monoclinic ZrO₂, Cl_O-N_O associate, defect charge +3, S = 1/2, O positions (3 × Zr, d_avg = 2.09 Å) and (3 × Zr, d_avg = 2.09 Å), ~C1 point symmetry; r²SCAN on HSE06 geometries; total chlorine spin population 0.01 electrons; total nitrogen spin population 0.75 electrons; total oxygen spin population 0.24 electrons; total zirconium spin population 0.01 electrons